Simulation summary

| Compound | Symmetry | System | Theory | Remark | Result |
|---|---|---|---|---|---|
| NiTi | P21/m | (001) surface, 4.6 Å film | r²SCAN+rVV10 | - | electronic DOS in a window of about ±0.2 eV centered on the Fermi energy 0.726 states/eV per atom |
| Hf<sub>5</sub>N<sub>4</sub> | #166 | (10-11)-oriented surface, 8.2 Å thin film | r2SCAN meta-GGA | doubtful: the cells may differ in a second way, such as a distortion that only some of them made, so their differences needn't come from the stated change | electronic DOS in a window of about ±0.2 eV centered on the Fermi energy 0.387 states/eV per atom |
| L21 MnFe<sub>2</sub>Ge | - | (110)-oriented surface, 4.0 Å thin film | GGA-PBEsol | - | electronic DOS in a window of about ±0.2 eV centered on the Fermi energy 0.963 states/eV per atom; near-E<sub>F</sub> spin polarization -46.96 %; maximum local spin moment 3.758 μB |
| fluorite protactinium(IV) oxide | - | (110)-oriented surface, 9.5 Å thin film | GGA-PBEsol | - | electronic DOS in a window of about ±0.2 eV centered on the Fermi energy 1.259 states/eV per atom |
| W<sub>2</sub>IrRh | #139 | (100)-oriented surface, 7.7 Å thin film | GGA-PBEsol | - | electronic DOS in a window of about ±0.2 eV centered on the Fermi energy 0.956 states/eV per atom |
| Ta<sub>3</sub>WRu<sub>2</sub> | - | film, in (101) orientation,, thickness ≈ 9 Å, indexed as {310} in the underlying cubic cell, Co substituted for the outermost Ru | HSE06 hybrid DFT | - | electronic DOS in a window of about ±0.2 eV centered on the Fermi energy 0.526 states/eV per atom; near-E<sub>F</sub> spin polarization 10.58 %; maximum local spin moment 1.610 μB |
| ReGa<sub>3</sub> | #136 | (100)-oriented surface, 12.9 Å thin film | BEEF-vdW | - | electronic DOS in a window of about ±0.2 eV centered on the Fermi energy 0.513 states/eV per atom |
| V<sub>8</sub>Mo | #139 | - | MVS | - | electronic DOS in a window of about ±0.2 eV centered on the Fermi energy 1.403 states/eV per atom |
| HfGe<sub>2</sub>BiO<sub>8</sub> | #119 | (100)-oriented surface, 6.8 Å thin film | HSEsol | - | electronic DOS in a window of about ±0.2 eV centered on the Fermi energy 0.149 states/eV per atom |
| Ta<sub>2</sub>NbC<sub>3</sub> | #164 | (10-10)-oriented surface, 8.2 Å thin film | r2SCAN meta-GGA | - | electronic DOS in a window of about ±0.2 eV centered on the Fermi energy 0.306 states/eV per atom |
| Ta4NbW | P4/mmm | (110) surface, 4.6 Å film | r²SCAN+SOC | doubtful | electronic DOS in a window of about ±0.2 eV centered on the Fermi energy 1.245 states/eV per atom |
| Pt2Ag3 | R-3m | (10-11) surface, 4.8 Å film | MS-PBEl | - | electronic DOS in a window of about ±0.2 eV centered on the Fermi energy 0.524 states/eV per atom |